H2 adsorbed on the (10-15) surface of ruthenium precovered with 1.8 dmpd per nm², 1.69 nm² cell, dmpd: 2,4-dimethylpentadienyl by RPBE//rev-vdW-DF2 (remark: the same calculation in rev-vdW-DF2 missed its lab check on clean surfaces; an adsorbed state may be short-lived; it may split as it lands; the clean surface's cell may differ in width) → change in E_ads with respect to the pristine surface (positive = less strongly bound) 0.10 eV
Hf(NH2)Br2* → Hf(NH2)Br* + Br* on Hf/N-terminated HfN(100) by harmonic transition-state theory on optB88-vdW//rev-vdW-DF2 (remark: the same calculation in rev-vdW-DF2 missed its lab check on barriers) → log10 of the forward rate coefficient in s⁻¹ at 200 °C 10.7, log10 of the forward rate coefficient in s⁻¹ at 300 °C 11.0, log10 of the forward rate coefficient in s⁻¹ at 400 °C 11.2, base-10 logarithm of the per-site reverse rate constant in s⁻¹ at 300 °C and unit coverages 9.6
zinc-blende GaAs (F-43m), N on As's site next to O on As's site, charge 0, spin 1/2, about Cs symmetry, nucleus: Ga with 1 N at 2.07 Å and 2 As at 2.55 Å, with the most spin by PBEsol on HSE06 geometries (remark: this charge is never the stable one) → Voronoi spin population of the atom 0.336 electrons
ClF3 adsorbed on chlorinated monoclinic HfO2(-111), with 2.3 terminal Cl and 6.9 bridging Cl per nm², coverage 0.76 per nm², intact by ωB97M-V//r2SCAN+rVV10 (remark: not checked against measurements; partly dissociated, with a bond stretched by over 18%; at best metastable, as a reacted form is lower in r2SCAN+rVV10) → adsorption energy (negative if bound) -0.42 eV